DFT results

Crystal  Symmetry  System  Functional  Result
BiCO3  R-3m, no. 166  -  HSE06+D3  lattice constant a 5.049 Å; lattice constant c 18.82 Å; density 6.451 g/cm³; mean distance to the nearest neighbour 1.530 Å; mean spacing of the layers 6.273 Å
GeN8Sc6Zn  P-42m, no. 111  -  r2SCAN  lattice constant a 4.815 Å; lattice constant c 9.527 Å
Ga3In3S2Te4  Cm, no. 8  Se atom occupying a S lattice site (Se_S) (site 1 of 2), 1 in 6  r²SCAN+D3(BJ)  lattice constant a 18.83 Å; lattice constant b 4.019 Å; lattice constant c 10.36 Å; mean distance from the doped site to its 3 nearest neighbours 2.584 Å; change in volume per atom 0.655 %
face-centered cubic Ir  -  Cr substitutional (Cr_Ir), 1 in 27  r2SCAN  lattice constant a 3.835 Å; mean distance from the doped site to its 12 nearest neighbours 2.667 Å; change in volume per atom -0.701 %
MnGaGe  P4/nmm  Al substituting for Ga, 1 in 8  r2SCAN  lattice constant a 3.916 Å; lattice constant c 5.911 Å; mean distance from the doped site to its 9 nearest neighbours 2.667 Å; change in volume per atom -5.582 %
IrCuAl2  Cmme  Pb substituting for Ir, 12.5% Pb  r2SCAN  lattice constant a 5.241 Å; lattice constant b 7.914 Å; lattice constant c 5.349 Å; mean distance from the doped site to its 14 nearest neighbours 2.929 Å; change in volume per atom 4.353 %
ordered Hg0.25Zn0.75S  Pmn2_1, no. 31  Te atom occupying a S lattice site (Te_S) (site 2 of 3), 1 in 16  HSE06  lattice constant a 7.901 Å; lattice constant b 6.817 Å; lattice constant c 6.476 Å; mean distance from the doped site to its 4 nearest neighbours 2.635 Å; change in volume per atom 2.321 %
GeBi2Te4  R-3m  Ti substituting for Bi, 1 in 8  r²SCAN+rVV10  lattice constant a 4.313 Å; lattice constant c 41.77 Å; mean distance from the doped site to its 6 nearest neighbours 2.891 Å; change in volume per atom -1.464 %
Au2Ge2Sr  Cmme, no. 67  Al atom occupying a Ge lattice site (Al_Ge) (4-fold site), 1 in 12  r2SCAN  lattice constant a 6.310 Å; lattice constant b 6.342 Å; lattice constant c 10.72 Å; mean distance from the doped site to its 4 nearest neighbours 2.585 Å; change in volume per atom -0.340 %
Mo3NbSSe7  P3m1, no. 156  Sb atom occupying a S lattice site (Sb_S), 1 in 4  r²SCAN+rVV10  lattice constant a 3.341 Å; lattice constant c 25.84 Å; mean distance from the doped site to its 3 nearest neighbours 2.742 Å; change in volume per atom 0.587 %
I2O15S4  P1, no. 1  Se atom occupying an I lattice site (Se_I) (site 1 of 2), 16.7% Se  r²SCAN+D3(BJ)  lattice constant a 5.359 Å; lattice constant b 6.684 Å; lattice constant c 8.987 Å; mean distance from the doped site to its 4 nearest neighbours 2.117 Å; change in volume per atom -0.840 %
PdPt5Se12  C2/m, no. 12  -  r²SCAN+D3(BJ)  lattice constant a 6.416 Å; lattice constant b 11.11 Å; lattice constant c 11.17 Å
SiO2  P1  N substituting for O (site 7 of 8), 1 in 16  PBEsol  lattice constant a 4.986 Å; lattice constant b 7.101 Å; lattice constant c 7.216 Å; mean distance from the doped site to its 2 nearest neighbours 1.711 Å; change in volume per atom 1.065 %
AsGa2In2Sb3  Pm, no. 6  P atom occupying a Sb lattice site (P_Sb) (site 3 of 3), 1 in 12  r2SCAN  lattice constant a 7.198 Å; lattice constant b 4.345 Å; lattice constant c 7.579 Å; mean distance from the doped site to its 4 nearest neighbours 2.497 Å; change in volume per atom -2.117 %
S7SeSn3Ta  P3m1, no. 156  Nb atom occupying a Ta lattice site (Nb_Ta), 1 in 4  r²SCAN+D3(BJ)  lattice constant a 3.611 Å; lattice constant c 23.88 Å; mean distance from the doped site to its 6 nearest neighbours 2.537 Å; change in volume per atom 0.074 %
CdSnTe4Zn2  I-4, no. 82  -  HSE06  lattice constant a 6.582 Å; lattice constant c 12.71 Å; density 5.262 g/cm³; mean distance to the nearest neighbour 2.748 Å; shortest distance between two atoms 2.669 Å
Al23Co14Ge  P1, no. 1  -  r2SCAN  lattice constant a 7.399 Å; lattice constant b 8.243 Å; lattice constant c 8.659 Å
Y₂BiO₂  I4/mmm  Y-site Mn, 1 in 10  r2SCAN  lattice constant a 3.847 Å; lattice constant c 13.46 Å; mean distance from the doped site to its 4 nearest neighbours 1.889 Å; change in volume per atom -1.320 %
Ag2AuInLa4  R-3m, no. 166  Sn atom occupying an In lattice site (Sn_In), 1 in 4  r2SCAN  lattice constant a 5.432 Å; lattice constant c 26.52 Å; mean distance from the doped site to its 14 nearest neighbours 3.554 Å; change in volume per atom -0.045 %
Ca6ZrSe8  I4/mmm  I substituting for Se (6-fold site), 1 in 16  r2SCAN  lattice constant a 8.362 Å; lattice constant c 11.83 Å; mean distance from the doped site to its 6 nearest neighbours 3.105 Å; change in volume per atom 1.209 %
AsGa4NP2  P3m1, no. 156  -  r2SCAN  lattice constant a 3.735 Å; lattice constant c 12.28 Å
CuLaO3  Ama2, no. 40  Ca atom occupying a La lattice site (Ca_La), 1 in 8  r2SCAN  lattice constant a 5.392 Å; lattice constant b 12.74 Å; lattice constant c 4.014 Å; mean distance from the doped site to its 8 nearest neighbours 2.475 Å; change in volume per atom -0.840 %
In3La5O  Fmmm, no. 69  Zn atom occupying an In lattice site (Zn_In) (9-fold site), 1 in 12  r2SCAN  lattice constant a 12.14 Å; lattice constant b 12.08 Å; lattice constant c 15.02 Å; mean distance from the doped site to its 9 nearest neighbours 3.319 Å; change in volume per atom -0.870 %
C2Ge3Si3Sn2  I-4m2, no. 119  Pb atom occupying a Si lattice site (Pb_Si) (next to 4 C), 1 in 15  r2SCAN  lattice constant a 3.779 Å; lattice constant c 26.94 Å; mean distance from the doped site to its 4 nearest neighbours 2.616 Å; change in volume per atom 2.912 %